DFT results

formula; space group; theory; ΔEf [eV per atom]
CaPd7As2; I4/mmm; r²SCAN; -0.49